Computed values

r2SCAN+rVV10 predicts that the band of the bend of OH bonded to Si (mixed with the motion of the slab's own bonds; the lower in wavenumber of 2 such; one mode per cell) at the reacting site after the step Mo(CO)6 → Mo(CO)5* + CO on (101) surface of α-cristobalite SiO2 with 4.9 Q³ silanols/nm² (1.6 nm² supercell) (remark: such values missed their lab check in r2SCAN+rVV10; the product may have lower forms; less sure, as it couples to atoms that were held) has a harmonic vibrational frequency of 825 1/cm and an ω_harm (D in place of H) of 732 1/cm.

HSE06 at r2SCAN's lattice gives Si on In's site next to a vacancy of In in zinc-blende InP [F-43m] (charge -1, C1 symmetry, local vibrational mode: the highest of 7, mainly a stretch of P-Si) an ω_harm (64-site cell, 1 k-point) of 456 1/cm.

rev-vdW-DF2 predicts that the band of the skeletal bend at N bonded to two C, Ru and Ta (mixed with the Ta-N stretch of N bonded to two C, Ru and Ta; rock of CH3 bonded to N; the higher in wavenumber of 2 such; 2 modes per cell) at the reacting site after the step Ta(NMe2)5 → Ta(NMe2)4* + NMe2* on bare Ru(0001) (1.0 nm² cell) (remark: such values missed their lab check in r2SCAN+rVV10; the product may have lower forms) has an intensity-weighted harmonic frequency ΣI_iω_i/ΣI_i of 536 1/cm.

r2SCAN predicts that a C(S)-F(S) pair in molybdenite (MoS2) [P6_3/mmc] (2H polytype, at the measured lattice, charge -1, Cs symmetry, local vibrational mode: the 2nd highest of 4) has a harmonic frequency of 649 1/cm and a harmonic frequency with ¹³C substituted for ¹²C at the defect C atom of 625 1/cm.

rev-vdW-DF2 gives the band of the antisymmetric Si-C stretch of CH3 bonded to Si (mixed with the rock of CH3 bonded to Si; 2 modes per cell) at the reacting site after the step SiHMe3 → SiMe3* + H* on bare Ir(111) surface (1.0 nm² supercell) (remark: such values missed their lab check in r2SCAN+rVV10; the product may have lower forms) an intensity-weighted harmonic frequency ΣI_iω_i/ΣI_i of 655 1/cm.

PBEsol at r2SCAN's lattice predicts that a Nb(Hf)-H(i) pair in monoclinic HfO2 [P2_1/c] (charge -1, C1 symmetry, local vibrational mode: the 3rd highest of 3) has a harmonic frequency of 938 1/cm.

rev-vdW-DF2 predicts that the band of the Si-B stretch of BH2 bonded to Si (one mode per cell) at the reacting site after the step BH3(g) → BH2* + H* (at the two atoms of one dimer (bare Si and bare Si)) on clean (2 × 1) Si(001) surface (2.4 nm² supercell) (remark: the product may have lower forms) has a harmonic vibrational frequency of 680 1/cm.

r2SCAN gives a Si(Ga)-Zn(Ga) pair in β-Ga2O3 [C2/m] (charge +1, at a 4-fold site of Ga, C1 symmetry, local vibrational mode: the highest of 4, mainly a stretch of O-Si) (remark: its lab check passed, but had no case like this) a harmonic frequency of 929 1/cm, an ω_harm (defect ²⁸Si → ³⁰Si) of 917 1/cm and a harmonic frequency ω with an O atom 1.62 Å away from the defect's Si labeled as ¹⁸O instead of ¹⁶O of 902 1/cm.

r2SCAN+rVV10 gives the band of the bend of NH bonded to two Si (the higher in wavenumber of 2 such; 3 modes per cell) at the reacting site before the step N-H* + HfBr4 → N-HfBr3* + HBr on (0001)-oriented β-Si3N4 with 6.0 NH2 and 6.0 NH surface species per nm² (1.5 nm² supercell) (remark: such values missed their lab check in r2SCAN+rVV10) an intensity-weighted harmonic frequency ΣI_iω_i/ΣI_i of 1217 1/cm and an ω_harm (D in place of H) of 1037 1/cm.

PBEsol predicts that the band of the umbrella of CH3 bonded to C (one mode per cell) at the reacting site after the step O-H* + ZnEt2 → O-ZnEt* + C2H6 on a-InGaZnO4 surface at a coverage of 6.9 OH/nm² (1.2 nm² supercell) (remark: such values missed their lab check in r2SCAN+rVV10; one small patch, and a learned potential made the glass; the product may have lower forms) has a harmonic vibrational frequency of 1337 1/cm.

PBEsol gives the band of the Ta-Cl stretch of Cl bonded to Mo and Ta (mixed with the symmetric Mo-Cl stretch of Cl bonded to three Mo; one mode per cell) at the reacting site after the step TaCl5 → TaCl4* + Cl* on bare Mo(110) surface (1.1 nm² supercell) (remark: such values missed their lab check in r2SCAN+rVV10; the product may have lower forms) a harmonic vibrational frequency of 301 1/cm.

HSE06 at r2SCAN's lattice gives a V(C)-H(i) pair in beta-CSi (3C polytype, charge +1, Cs but nearly C2v symmetry, local vibrational mode: the highest of 2, mainly a stretch of Si-H) (remark: rough, as the stretch pulls hard on its neighbours) an ω_harm (90-site cell, 1 k-point) of 1481 1/cm.

rev-vdW-DF2 predicts that the band of the wag of CH2 bonded to C and Si (mixed with the rock of CH3 bonded to C; twist of CH2 bonded to C and Si; 2 modes per cell) at the reacting site after the step O-H* + Si(nPr)Cl3 → O-Si(nPr)Cl2* + HCl on hydroxyl-covered (0001) face of alpha-Al2O3 with 15.3 bridged OH groups/nm² (1.4 nm² supercell) (remark: such values missed their lab check in r2SCAN+rVV10; the product may have lower forms) has an intensity-weighted harmonic frequency ΣI_iω_i/ΣI_i of 1181 1/cm.

r2SCAN predicts that an Y(Zr)-H(i) pair in zircon (O4SiZr) (charge 0, C1 symmetry, local vibrational mode: the 2nd highest of 4, a bend or wag of H across its bond to O) (remark: the structure may be metastable in r2SCAN) has a harmonic frequency of 1250 1/cm and a harmonic frequency ω with an O atom 0.99 Å away from the defect's H labeled as ¹⁸O instead of ¹⁶O of 1247 1/cm.

HSE06 predicts that a V(S)-H(i) pair in tungstenite (S2W) [P6_3/mmc] (2H polytype, at the measured lattice, charge -1, C3v symmetry, local vibrational mode: the highest of 2) (remark: the ground state's spin is unsure) has a harmonic frequency of 1198 1/cm.

RPBE gives Ga on Ge's site next to interstitial H in diamond-cubic Ge [Fd-3m] (at the measured lattice, charge 0, Cs but nearly C3v symmetry, local vibrational mode: the highest of 3, mainly a stretch of Ge-H) (remark: rough, as the stretch pulls hard on its neighbours) an ω_harm (64-site cell, 1 k-point) of 1899 1/cm.